DFT results

compound & symmetry & system & functional & remark & result \\
\hline
rhombohedral Al$_{7}$P$_{2}$As$_{3}$Sb$_{2}$ & R3m & +3% biaxial strain parallel to (10-10), zero out-of-plane strain & DFT (PBEsol) & - & theoretical band-gap energy 0.2 eV \\
rhombohedral Ti$_{3}$Mo$_{4}$ & R3m & - & DFT-LDA & - & DOS within ~0.2 eV of E$_{F}$ 1.038 states/eV per atom \\
trigonal LiRhS$_{2}$ & P-3m1 & sheared by +3% between the [0001] and [1-100] axes & DFT (PBEsol) & without LO-TO splitting & ω$_{max}$(Γ) 341 cm-1 \\
monoclinic YLu$_{3}$O$_{8}$ & Cm & - & r2SCAN+D3(BJ)-ATM & doubtful: it includes the strain energy of another functional's geometry & energy of mixing ΔE$_{mix}$ (reference states: YO$_{2}$ and LuO$_{2}$, both in space group C2/m) 2.795 meV/atom \\